DFT results

GaNO4 (P3221), on the lattice of AlNO4
functional: HSE06@PBE
calculated smallest direct gap: 5.963 eV